We ran r²SCAN+rVV10 on the (001) Hf2CoNi6 surface [C2/m] (5.9 Å slab) (remark: doubtful: it includes the strain energy of another functional's geometry) and found that its γ_surf is 2.70 J m-2.
When the (11-20) surface of SrPdNiZn [R3m] (4.3 Å film) is calculated with N12 (remark: doubtful: it includes the strain energy of another functional's geometry), the γ_surf is 1.02 J m-2.
We ran DFT-HSE06 on the (010) Ga3Al3Sb2PAs3 surface [Cm] (12.3 Å slab) and found that its γ_surf is 0.63 J m-2.
We ran EAM (force field) on the (11-20) surface of CoNi2Cu [R-3m] (4.9 Å film) and found that its γ_surf is 2.01 J m-2.
We ran DFT (LDA) on the (110) WIr surface [P4/mmm] (11.7 Å slab) (remark: doubtful: it includes the strain energy of another functional's geometry) and found that its γ_surf is 3.94 J m-2.
When the (100) BaInP surface [Pnma] (7.6 Å slab) is calculated with DFT-r2SCAN, the γ_surf is 0.77 J m-2.
We ran DFT-r2SCAN on the (010) surface of Ag2Te3 [Immm] (13.0 Å film) and found that its γ_surf is 0.45 J m-2.
When a (11-20) slab of calcium metagermanate (CaGeO3) [R-3] (5.2 Å slab) is calculated with DFT-PBEsol, the γ_surf is 0.82 J m-2.
We ran DFT-PBEsol on the (010) surface of wolframite-type MgMoO4 [P2/c] (17.1 Å film) and found that its γ_surf is 0.52 J m-2.
We ran DFT-HSE06 on the (101) Mg5Ni surface [P4/mmm] (9.0 Å slab) (remark: doubtful: it includes the strain energy of another functional's geometry) and found that its γ_surf is 0.85 J m-2.
When the (001) Y3Fe4Ga4 surface [I-43m] (10.9 Å slab) is calculated with DFT (LDA) (remark: doubtful: it includes the strain energy of another functional's geometry), the γ_surf is 1.87 J m-2.
We ran PET-MAD-S 1.6 (machine-learned potential) on the (100) GeSc2Te4 surface [I-4m2] (5.9 Å slab) and found that its γ_surf is 0.19 J m-2.
We ran EAM (force field) on the (110) MgAg2Cu surface [Fm-3m] (11.1 Å slab) and found that its γ_surf is 0.75 J m-2.
When the (111) Mn3Rh surface [Pm-3m] (4.1 Å slab) is calculated with DFT-r2SCAN (remark: doubtful: it includes the strain energy of another functional's geometry), the γ_surf is 2.41 J m-2.
We ran DFT-r2SCAN on the (11-20) ordered Cd0.25Zn0.75Te surface [R3m] (6.5 Å slab) and found that its γ_surf is 0.30 J m-2.
When the (110) Pd2NiAu surface [P4/mmm] (3.9 Å slab) is calculated with MACE-MPA-0 (machine-learned potential), the γ_surf is 1.41 J m-2.
We ran DFT-r2SCAN on the (101) Ti3Cu2 surface [I4/mmm] (12.0 Å slab) and found that its γ_surf is 2.30 J m-2.
When the (110) surface of Ta2NbMo3 [P4/mmm] (9.0 Å film) is calculated with r²SCAN+SOC (remark: doubtful: it includes the strain energy of another functional's geometry), the γ_surf is 2.83 J m-2.
We ran revTPSS on the (11-20) Ga4AlAs3Sb2 surface [R3m] (8.3 Å slab) (remark: doubtful: it includes the strain energy of another functional's geometry) and found that its γ_surf is 0.49 J m-2.
When the (110) Nb2MoCo surface [Fm-3m] (4.4 Å slab) is calculated with SevenNet-l3i5 (machine-learned potential), the γ_surf is 1.64 J m-2.
We ran r²SCAN+D3(BJ) on the (001) WPt12 surface [Im-3] (3.7 Å slab) (remark: doubtful: it includes the strain energy of another functional's geometry) and found that its γ_surf is 2.51 J m-2.
We ran DFT-HSE06 on the (11-20) Y2PTe surface [R-3m] (8.1 Å slab) (remark: doubtful: it includes the strain energy of another functional's geometry) and found that its γ_surf is 1.16 J m-2.
When the (100) B2NP surface [Pmn2_1] (7.2 Å slab) is calculated with MS0 (remark: doubtful: it includes the strain energy of another functional's geometry), the γ_surf is 0.16 J m-2.
We ran PET-OMAD-S (machine-learned potential) on the (100) surface of PdZrSb2 [P4/nmm] (6.3 Å film) and found that its γ_surf is 1.02 J m-2.
We ran HISS on the (10-11) AgAsO3 surface [R-3] (12.4 Å slab) (remark: doubtful: it includes the strain energy of another functional's geometry) and found that its γ_surf is 0.44 J m-2.
When the (10-11) Ni2AuSn4 surface [R-3m] (3.6 Å slab) is calculated with DFT-HSE06 (remark: doubtful: it includes the strain energy of another functional's geometry), the γ_surf is 0.80 J m-2.
When the (001) BaAgI3 surface [C2/m] (20.3 Å slab) is calculated with r²SCAN+D4, the γ_surf is 0.24 J m-2.
We ran DFT-HSE06 on the (11-20) surface of KNaHg2Br6 [R-3] (3.6 Å film) and found that its γ_surf is 0.05 J m-2.
We ran PET-MAD-S 1.6 (machine-learned potential) on the (001) Pb2SnS3 surface [Immm] (6.2 Å slab) and found that its γ_surf is 0.61 J m-2.
When the (100) In2GaAl2As5 surface [C2] (4.6 Å slab) is calculated with SevenNet-0 (machine-learned potential), the γ_surf is 0.65 J m-2.
We ran DFT-HSE06 on a (311) slab of elemental silver (Ag) (8.6 Å slab) (remark: doubtful: it includes the strain energy of another functional's geometry) and found that its γ_surf is 0.89 J m-2. As measured, Ag (Fm-3m) has a mean surface energy of 1.12 J/m² (solid at melting point).
We ran r²SCAN+D3(BJ) on the (11-20) RbLiGeF6 surface [P312] (10.4 Å slab) and found that its γ_surf is 0.75 J m-2.